First-principles data

Q: What does DFT-r2SCAN give for rhombohedral BeCd4SeTe4 (R3m)?
A: The theoretical density is 5.542 g cm⁻³, the average nearest-neighbor distance is 2.667 angstrom, the a-axis lattice constant is 4.445 angstrom, the c is 55.05 angstrom and the mean Be-site bond distance (CN = 4) is 2.599 angstrom.

Q: What does HSE06+D3 give for rhombohedral Mg2AsPSe6 (R3)?
A: The theoretical density is 4.210 g cm⁻³, the average nearest-neighbor distance is 2.339 angstrom, the a-axis lattice constant is 6.428 angstrom, the c is 20.78 angstrom, the avg. distance from P to its 4 NNs is 2.216 angstrom and the avg. distance from As to its 4 NNs is 2.302 angstrom.